First-principles data

With DFT (LDA), we obtain for TaMnSe5 (P21/m) (non-spin-polarized) a density of states N(E) averaged over approximately EF ± 0.4 eV of 0.519 states/eV per atom.